Computed values

Formula	Space group	Theory	Average surface energy of the equilibrium crystal shape [J/m²]	Proportion of the equilibrium particle surface occupied by the dominant facet type [%]	Wulff shape flatness
orthorhombic Li2Si2O5	Ccc2, no. 37	DFT-r2SCAN	0.89	53	2.29